Calculated properties

DFT (r2SCAN) predicts that the (311) surface of half-Heusler TaCoSn in F-43m (ending in half a plane of Sn over Ta, from the bulk band edges) has a CBM depth below vacuum of 3.78 eV. hybrid DFT (HSE06) predicts that melilite-type Be2Pr2GeO7 (201) (terminated by 2 O, with O beneath, from the bulk band edges) (remark: 4f levels left out) has a CBM depth below vacuum of 0.98 eV. hybrid DFT (HSE06) gives In2BaTe2S2 (010) in Cccm (terminated by half a layer of Ba, with S beneath, from the bulk band edges) a CBM depth below vacuum of 1.86 eV. Experimentally, V2O5 (Pmmn) has an electron affinity of 6.46 eV. r2SCAN+rVV10 predicts that V2O5 (001) in Pnma (V-terminated, with 2 O (out of VO2), O, V (out of VO2) and 2 O beneath, from the bulk band edges) has a CBM depth below vacuum of 5.50 eV.